DFT results

Crystal; Space group; Case; Functional; Remark; Result
Ga5P2Sb3; Imm2; (100) surface, 4.1 Å film; DFT-PBEsol; -; electron affinity 3.81 eV
SrCaU2O8; P2/m; N substituting for O (site 2 of 4), 1 in 16; DD-r2SCANH; -; "calculated gap between filled and empty levels 2.268 eV; net spin moment of the cell 1 μB; largest spin moment on one atom 0.740 μB"
tetragonal RhPt4; I4/m; (110)-oriented surface, film 13.1 angstroms in thickness; SOGGA; -; density of states within about 0.2 eV of the Fermi level 1.830 states/eV per atom
Ga2TeS; -; freestanding sheet; DFT-r2SCAN; -; electron affinity 3.95 eV
triclinic Ni2SeTe2; P-1; (100)-oriented surface, film 10.9 angstroms in thickness; DFT-PBEsol; -; density of states within about 0.2 eV of the Fermi level 0.620 states/eV per atom
Pb2SSe; -; freestanding sheet; DFT-r2SCAN; -; "lattice constant a 4.297 Å; lattice constant b 4.354 Å; mean distance to the nearest neighbour 2.728 Å; height between the outermost atoms 2.842 Å; mean distance from Se to its 5 nearest neighbours 3.004 Å"
RhCo; P-3m1; (10-10) surface, 6.8 Å film; DFT-HSE06; doubtful: the cells may be in different spin or electronic states, so their differences needn't come from the stated change; "density of states within about 0.2 eV of the Fermi level 0.432 states/eV per atom; spin polarisation near the Fermi level -17.01 %; largest spin moment on one atom 2.233 μB"
triclinic InGa6P7; P1; neutral P-site vacancy (V(P)) (site 3 of 4), 28-site supercell, all Δμ = 0 relative to the elemental phases; PET-OMat-S (machine-learned potential); -; defect formation energy 3.15 eV
K2VBr6; C2/m; (001) surface, 11.8 Å film; DFT-PBEsol; -; surface energy 0.07 J/m²
tetragonal TiNb3; P4/mmm; Zr-for-Ti substitution (Zr(Ti)), 1 out of 8; MACE-MPA-0 (machine-learned potential); -; substitution energy 0.25 eV
rhombohedral Cd6HgSe7; R3m; neutral Se-site vacancy (V(Se)) (site 1 of 7), 42-site supercell, all Δμ = 0 relative to the elemental phases; optB88-vdW; doubtful: it includes the strain energy of another functional's geometry; defect formation energy 2.23 eV
tetragonal WPt3Cu2; P4/mmm; -; DFT-PBEsol; -; volume 13.8 Å³ per atom